Computed values

Q: What does r2SCAN give for AlPd3 [R-3m, rhombohedral]?
A: The lattice parameter a is 5.476 Å, the lattice parameter c is 6.705 Å, the volumetric mass density is 9.908 g/cm3, the mean NN distance is 2.737 Å and the mean interatomic distance between aluminum and its 12 nearest neighbouring atoms is 2.738 Å.